| compound | space group | method | energy of formation [eV per atom] |
|---|---|---|---|
| tetragonal barium titanium selenide | No. 140 | PBEsol | -1.5 |